Simulation summary

Within HSE06, substitutional Pd on the Al site in alpha-Al₂O₃ (charge -2, spin 1/2, about C1 symmetry, nucleus: Al with 6 O at 1.82 to 2.07 Å, 2.8 Å from the atom with the most spin) is found to have a quadrupole coupling eQVzz/h of ²⁷Al of -3.34 MHz, a field-gradient asymmetry η of 0.59, a net spin on the atom (in its Voronoi cell) of -0.001 electrons and a net p spin on the atom (in its PAW sphere) of -0.001 electrons. Within DD-PBE0 on HSE06 geometries, Li on Al's site next to a vacancy of N in wurtzite AlN (P63mc) (charge 0, spin 1/2, about Cs symmetry, nucleus: Al with 4 N at 1.86 to 1.91 Å, 3.0 Å from the atom with the most spin, mean of 2 alike) is found to have a quadrupole coupling eQVzz/h of ²⁷Al of -3.31 MHz and a net spin on the atom (in its Voronoi cell) of 0.004 electrons.